DFT results

At the LDA level, an isolated sheet of VTe$_{2}$ (R3m) (2 ML) shows a density of electronic states g(E) within roughly 0.2 eV on either side of the Fermi level of 0.557 states/eV per atom, a spin polarization near E$_{F}$ of -5.88 % and a largest local magnetic moment (spin contribution) of 0.825 μB.
At the r²SCAN level, the (010) surface of Ca6PdAu5 (Cmmm) (15.1 Å film) shows a density of electronic states g(E) within roughly 0.2 eV on either side of the Fermi level of 0.617 states/eV per atom.
According to vdW-DF-cx, CuInSn(11-20) (R-3m) (thickness t = 4.5 Å) (remark: doubtful) has a density of electronic states g(E) within roughly 0.2 eV on either side of the Fermi level of 0.435 states/eV per atom.
According to r2SCAN+SOC, Pt$_{4}$Cu$_{5}$Al (P-1) has a density of electronic states g(E) within roughly 0.2 eV on either side of the Fermi level of 0.335 states/eV per atom.